{"compound": "CuAlS2", "space_group": "P-4m2", "method": "r²SCAN", "bulk modulus [GPa]": 90, "experiment": "CuAlS2 (chalcopyrite, I-42d): bulk modulus = 94 GPa"}